Calculations on Mg-doped Σ9 (114)[1-10] symmetric tilt grain boundary in bcc W (areal solute density 1/0.85 nm⁻²) with r2SCAN (remark: not checked against measurements) yield a surface segregation energy from a substitutional site in bulk W, solute left at its as-cleaved site (negative if bound) of -2.44 eV.